First-principles data

## Cs2SbOF5 in I4mm, tetragonal
DFT-LDA results
formation energy: -2.5 eV/atom

## Pt2Ir3La in P6/mmm, hexagonal, same cell size and shape as LaIr3Ni2
r2SCAN+rVV10 results
density of states within about 0.2 eV of the Fermi level: 0.655 states/eV per atom

## Fe2Al3 in P-3m1
PBEsol+SOC results
density of states within about 0.4 eV of the Fermi level: 0.717 states/eV per atom
largest spin moment on one atom: 1.781 μB
largest orbital moment on one atom, in size: 0.078 μB

## PtTiZr2Si4 in Pm, monoclinic
DFT-LDA results
remark: doubtful: it includes the strain energy of another functional's geometry
formation energy: -0.8 eV/atom